Formula; Case; Theory; Remark; Result
additional zirconium atom in the amorphous Ta50N32O18 matrix; largest-void insertion with ionic relaxation, mean of the per-site values; r2SCAN; "not checked against measurements; a learned potential made the glass; an estimate, as the glass settled further at some sites"; solution energy (against bulk Zr) -1.39 eV
the reaction Al(CH3)3* → Al(CH3)2* + CH3* on Al/Sc-terminated Al3Sc(111) precovered with 7.7 Br per nm²; 1.16 nm² cell; RPBE//rev-vdW-DF2; -; energy of the transition state relative to the gas-phase reactant 3.03 eV
H interstitial near the o-HfO2(100)/a-SiO2 interface; amorphous SiO2 layer, 0.7 Å away from interface 1, bonded to 1 oxygen when the charge is +1 and to 1 silicon when it is -1; TASK; "one site in one model; one charge is only metastable; the same calculation in HSE06 missed its lab check"; transition level above valence band of orthorhombic HfO2 (+1/0) 6.78 eV
the reactant complex of the gas-phase protolysis Sc(Me-amd)Cp2 + N2H4 → Sc(Me-amd)(NH2NH)Cp + CpH; "singlet; Me-amd: N,N'-dimethylacetamidinate"; PW6B95-D3(BJ)//ωB97X-D3(BJ); not checked against measurements; enthalpy at 298 K relative to the separated reactants -42.7 kJ/mol
amorphous In-Ga-Zn-O (In:Ga:Zn = 2:1:3); "Zn atom (bonded to 4 O; 3.91 Å from the defect) at an O vacancy (charge 0; the missing O was bonded to 3 In and 1 Zn; nearest metals In at 1.9 Å, Zn at 2.3 Å, In at 2.4 Å, In at 2.5 Å and Zn at 2.8 Å)"; HSE06 on r2SCAN geometries; "such values missed their lab check; a learned potential made the glass; it may ionize in a larger cell"; quadrupole coupling C_Q of ⁶⁷Zn -17.0 MHz
dissociation of adsorbed HCOOH into HCOO* and H* on Ru(10-15) bearing 2.2 trimethylenemethane per nm²; 1.35 nm² cell, tmm: trimethylenemethane; rev-vdW-DF2; "this method missed its lab check on clean surfaces' barriers; the layer has a lower arrangement that the search missed; the barrier may be too high, as the path starts above the reactants' lowest state; counts from the reactant's rearranged layer; the top may be too high, as its layer is in a higher form than the reactant's; the search may have missed a lower arrangement of the layer"; energy of the transition state less that on the clean surface, both relative to the gas 0.26 eV
amorphous TiO2; reaction Ti-O + HCl → Ti-Cl + H-O of one molecule with one Ti-O bond, at one 2.08 Å bond picked for a low transition state and for a low product, with the attacked Ti bonded to 5 O, and the leaving O to 2 Ti at an angle of 143° to the bond; rev-vdW-DF2 on r2SCAN+rVV10 geometries; "the same calculation in r2SCAN+rVV10 missed its lab check on reaction energies; a learned potential made the glass; other bonds change too; the search is unsure in glasses with a metal; the molecule falls apart with no barrier; the attacked bond doesn't fully break"; reaction energy (from the free gas and the empty glass, negative if favourable) -0.36 eV
the reaction Hf(MeCp)2(NH)* → Hf(MeCp)2* + NH* on Hf/N-terminated HfN(100); -; r2SCAN+rVV10//rev-vdW-DF2; "this method puts whole depositions too far uphill; an adsorbate's ring lies on the surface, and has nearly left its metal"; reaction energy (each species adsorbed separately) 1.70 eV